First-principles data

rVV10 gives TaVSn2S6TeSe (space group P3m1) a mass density of 5.189 g cm⁻³, a mean NN distance of 2.569 Å, an a-axis length of 3.627 Å, a c of 24.39 Å, an average distance between Ta and its 3 nearest neighbours of 2.529 Å and an average distance between V and its 3 nearest neighbours of 2.374 Å. GGA-PBEsol predicts that Mg4SSe2Te (space group No. 121) has a mass density of 3.216 g cm⁻³, a mean NN distance of 2.527 Å, an a-axis length of 6.004 Å, a c of 11.88 Å, an average distance between S and its 4 nearest neighbours of 2.459 Å and an average distance between Te and its 4 nearest neighbours of 2.757 Å. GGA-PBE predicts that In3Na2Sn3 (space group No. 47) has a mass density of 5.830 g cm⁻³, a mean NN distance of 3.316 Å, an a-axis length of 4.663 Å, a lattice constant b of 4.716 Å, a c of 9.670 Å and an average distance between Sn and its 12 nearest neighbours of 3.350 Å. GGA-PBE gives ClHgS2Sb (space group No. 62) a mass density of 5.510 g cm⁻³, a mean NN distance of 2.548 Å, an a-axis length of 8.794 Å, a lattice constant b of 4.083 Å, a c of 14.16 Å and an average distance between Hg and its 6 nearest neighbours of 2.880 Å. GGA-PBEsol predicts that CoMn3 (space group No. 221) (remark: doubtful) has a mass density of 9.126 g cm⁻³, a mean NN distance of 2.433 Å, an a-axis length of 3.440 Å, an average distance between Mn and its 12 nearest neighbours of 2.433 Å and an average distance between Co and its 12 nearest neighbours of 2.433 Å. DFT-LDA gives AlAs8Ga6In (space group No. 121) a mass density of 5.289 g cm⁻³, a mean NN distance of 2.445 Å, an a-axis length of 5.665 Å, a c of 22.68 Å, an average distance between In and its 4 nearest neighbours of 2.578 Å and an average distance between Al and its 4 nearest neighbours of 2.435 Å. GGA-PBEsol predicts that Cs2F6MgZn (space group No. 225) has a mass density of 5.319 g cm⁻³, a mean NN distance of 2.256 Å, an a-axis length of 8.370 Å, an average distance between Mg and its 6 nearest neighbours of 2.076 Å and an average distance between Zn and its 6 nearest neighbours of 2.108 Å. GGA-PBE gives Ge4Pd5Pt3Si4 (space group No. 8) a mass density of 9.886 g cm⁻³, a mean NN distance of 2.479 Å, an a-axis length of 11.60 Å, a lattice constant b of 7.159 Å, a c of 8.452 Å and a ∠(a, c) of the conventional cell of 133.3 degrees. DFT-LDA predicts that Co6Ge4Si2Zr (space group No. 187) has a mass density of 8.370 g cm⁻³, a mean NN distance of 2.377 Å, an a-axis length of 4.908 Å, a c of 7.527 Å, an average distance between Ge and its 6 nearest neighbours of 2.439 Å and an average distance between Si and its 6 nearest neighbours of 2.355 Å. r²SCAN+rVV10 predicts that CdMgO4Pb2 (space group No. 107) has a mass density of 7.288 g cm⁻³, a mean NN distance of 2.175 Å, an a-axis length of 5.760 Å, a c of 25.34 Å, an average distance between Cd and its 4 nearest neighbours of 2.170 Å and an average distance between Mg and its 4 nearest neighbours of 2.036 Å. GGA-PBEsol predicts that Hf3ZnCo2Ga3 (space group P-6) has a mass density of 11.24 g cm⁻³, a mean NN distance of 2.527 Å, an a-axis length of 6.857 Å, a c of 3.367 Å, an average distance between Co and its 9 nearest neighbours of 2.567 Å and an average distance between Zn and its 9 nearest neighbours of 2.719 Å. PBE+D3(BJ) gives I4S3Sb4Se (space group No. 6) a mass density of 5.523 g cm⁻³, a mean NN distance of 2.738 Å, an a-axis length of 8.491 Å, a lattice constant b of 4.069 Å, a c of 10.18 Å and a ∠(a, c) of the conventional cell of 90.62 degrees.